Crystal	Symmetry	Case	Theory	Remark	Result
[InF$_{5}$(H$_{2}$O)]²⁻ in aqueous solution	-	octahedral, spin multiplicity 1	B3LYP-D4/C-PCM with no outer waters	-	shortest In–F bond length 2.093 angstrom; greatest distance from In to a bonded F atom 2.098 angstrom; In–O$_{w}$ bond distance 2.366 angstrom
Σ73 (981)[-111] symmetric tilt grain boundary in fcc Cu	-	-	DFT (r2SCAN)	may include another fault beside the boundary; a lower structure may exist; may depend on the cell's size	nearest-neighbor Cu-Cu distance (shortest) 2.29 angstrom
a free-standing (001) film of 4 cation layers cut from monoclinic (P21/c) ZrO2	-	with 2 H2O taken up on each face per 27 Å² cell	HSE06 on r2SCAN+rVV10 geometries	not checked against measurements; sensitive to the arrangement of H; the k-mesh can miss a band edge	electron affinity measured from the bulk E$_{C}$ to the mean of the two surface vacuum levels 1.88 eV
Si(111), with one H on each top Si atom	-	etch step (*Si)SiCl3 → *SiCl + SiCl2(g) (SiCl2 leaving; once the site has reacted with 2 HCl), 1.15 nm² cell	HSE06-D3(BJ)//r2SCAN+rVV10 with a CCSD(T) cluster correction	not checked against measurements	reaction energy to the adsorbed products, before desorption 1.40 eV
nonpolar orthorhombic Pbcn polymorph of HfO$_{2}$ in which Nb occupies 12.5% of the metal positions and N occupies 6.25% of the anion positions	-	zero external stress, random alloy modelled by one Hf$_{28}$Nb$_{4}$O$_{60}$N$_{4}$ SQS	DFT (r2SCAN)	not checked against measurements	shortest pseudocubic lattice parameter 4.892 angstrom; intermediate pseudocubic lattice parameter 5.201 angstrom; largest pseudocubic lattice parameter 5.741 angstrom
gaseous SiH(NHMe)	-	name: hydrido(methylamido)silicon	ωB97M-V without VV10//ωB97X-D3(BJ)	-	magnitude of the dipole moment 2.05 D
underdense amorphous InGaZnO$_{4}$ of density 5.53 g/cm³	-	O atom (bonded to 2 In and 2 Ga; 3.70 Å from the defect) at interstitial H (charge -1; as H on metal; nearest metals Ga at 1.6 Å, Zn at 2.0 Å, Ga at 2.6 Å, Zn at 3.1 Å and In at 3.2 Å)	LAK on r2SCAN geometries	such values missed their lab check; a learned potential made the glass; usually not the lowest form at this charge	¹⁷O C_Q 3.87 MHz
dissociative attachment of a free electron to InClI (gas phase, products InI⁻ and Cl)	-	-	B2GP-PLYP-D3(BJ)//ωB97X-D3(BJ)	not checked against measurements	thermochemical threshold at 0 K 1.30 eV
amorphous Ga-Zn-O with Ga:Zn = 5:1	-	Zn atom (bonded to 4 O; to 5 O without the defect; 3.94 Å from the defect) at an O vacancy (charge 0; the missing O was bonded to 3 Ga; nearest metals Ga at 1.5 Å, Ga at 1.6 Å, Ga at 2.2 Å, Ga at 3.4 Å and Ga at 3.7 Å)	DFT (r2SCAN)	not checked against measurements; a learned potential made the glass; with the core hole its sign may differ	initial-state chemical shift of the Zn 1s binding energy from its mean in the defect-free film 0.09 eV; initial-state zinc 1s core-electron binding energy minus that of the same atom without the defect 0.16 eV
amorphous SiO2 with 4.1 OH per nm²	-	F atom (in FN; bonded to N; accepting an H bond from O) of reacted NF3 (split into FNO (with O from the slab, with no bond to the surface) and 2 × F (on Si)), coverage 0.69 per nm²	r2SCAN+rVV10	one small patch, and a learned potential made the glass; the surface is metastable, as it has a lower form; other products may be lower	length of the F–N bond 1.64 angstrom; H···A distance as acceptor A in O–H···A 1.67 angstrom; height relative to the topmost heavy atom of the surface before adsorption 1.1 angstrom
amorphous Si$_{2}$N$_{2}$O slab bearing NH$_{2}$ (1.7 nm⁻²), OH (3.4 nm⁻²) and NH (3.4 nm⁻²)	-	Ge2H6 adsorbed, supercell area 1.18 nm², p$_{gas}$ = 10 Pa	transition-state theory on r2SCAN+rVV10	not checked against measurements; one patch of a glass that a learned potential made; the slab has a lower form	log10 of the equilibrium fractional coverage of the molecular (non-dissociated) precursor state at 250 °C, ignoring its reactions -8.2
molybdenum disilicide	I4/mmm	Ni at the Si position, element-rich limits at μ$_{i}$ = μ$_{i}$(pure element) or where a vacancy formation energy reaches zero, other compounds neglected	RPBE on r2SCAN geometries	not checked against measurements; may not be converged with the cell's size	Ni impurity formation energy in the Mo-rich limit, referenced to bulk Ni 0.73 eV; Ni impurity formation energy in the Si-rich limit, referenced to bulk Ni 1.42 eV
copper dialuminide	I4/mcm	Ag at the Cu position, element-rich limits at μ$_{i}$ = μ$_{i}$(pure element) or where a vacancy formation energy reaches zero, other compounds neglected	RPBE on r2SCAN geometries	not checked against measurements	Ag impurity formation energy in the Cu-rich limit, referenced to bulk Ag 0.82 eV; Ag impurity formation energy in the Al-rich limit, referenced to bulk Ag 0.36 eV
bare AlN(10-10)	-	C atom (in C3H7O; bonded to 3 H and C; C-C 1.54 Å) of reacted iPrOH (split into C3H7O (on Al) and H (on N)), coverage 1.08 per nm²	r2SCAN+rVV10	other products may be lower	length of the shortest carbon–hydrogen bond 1.09 angstrom; longest C–H bond length 1.11 angstrom; height relative to the topmost heavy atom of the surface before adsorption 2.4 angstrom
gas-phase reaction GaCpMe2 → GaMe2 + Cp	-	-	a collision-limit estimate on PBE0-D3(BJ)	not checked against measurements	upper-limit estimate of log10(k$_{∞}$ / s⁻¹) at T = 200 °C -11.7; upper-limit estimate of log10(k$_{∞}$ / s⁻¹) at T = 300 °C -6.2; upper-limit estimate of log10(k$_{∞}$ / s⁻¹) at T = 400 °C -2.4
MoO$_{2}$(C$_{2}$H$_{5}$)Cl(a) → MoO$_{2}$(C$_{2}$H$_{4}$)Cl(a) + H(a) on the Mo(110) facet	-	-	harmonic transition-state theory on rev-vdW-DF2	this method missed its lab check on barriers	log10 k$_{f}$(200 °C) in s⁻¹ 6.6; log10 k$_{f}$(300 °C) in s⁻¹ 7.7; log10 k$_{f}$(400 °C) in s⁻¹ 8.4; log10 of the reverse rate constant in s⁻¹ at 300 °C, per site at unit coverages 1.3